| compound | symmetry | system | method | result |
|---|---|---|---|---|
| tetragonal zircon BiVO4 | I41/amd | - | r2SCAN+rVV10 | calculated lowest direct bandgap 2.843 eV |
| tetragonal WGeSi | I4mm | (110) surface plane, 9.2 Å thick film | rev-vdW-DF2 | E_vac − E_F 4.60 eV |
| cubic Pd3CaO4 | Pm-3n | point defect Vac_O^{0}, 32-atom cell, μ_i = μ_i(pure element) | SevenNet-l3i5 (machine-learned potential) | formation enthalpy 2.17 eV |
| rhombohedral NaBiS2 (sodium bismuth disulfide) | R-3m | (11-20) surface plane, 4.0 Å thick film | LDA | IP 5.06 eV |